## W2TaMo3 [P4mm]
DFT (PBEsol) results
incompressibility: 283 GPa

## PtPd2In [P4/mmm, tetragonal]
DFT-LDA results
incompressibility: 209 GPa

## CsPbInCl6 [P312, trigonal]
DFT (PBEsol) results
incompressibility: 13 GPa

## Cs2AgAuCd2Se4 [C2/m, monoclinic]
DFT (PBEsol) results
incompressibility: 20 GPa

## HfSi [Cmcm, orthorhombic]
PET-OMAD-S (machine-learned potential) results
incompressibility: 142 GPa

## InB4PSbAs3 [P1, triclinic]
PET-OMAD-S (machine-learned potential) results
incompressibility: 109 GPa

## BaMgAu2In2 [P-3m1, trigonal]
DFT (PBEsol) results
incompressibility: 57 GPa

## In2PbCl6 [R3, rhombohedral]
PET-MAD-S 1.6 (machine-learned potential) results
incompressibility: 12 GPa